DFT results

Task: estimate the r²SCAN on HSE06 geometries result for Ni at a substitutional site in carbon (C) in Fd-3m (charge -2, spin 1, about C3v symmetry, nucleus: Ni with 4 C at 1.77 to 1.78 Å, part of the defect and with the most spin) (remark: transition-metal guests' couplings missed their lab check; the orbital term is left out, and may be large).
Answer: ⁶¹Ni anisotropic hyperfine coupling (A_∥ − A_iso)/2 23.9 MHz